Calculations on Mg2HgIn2Sn in Pm with LDA yield an E_f of -0.15 eV atom⁻¹.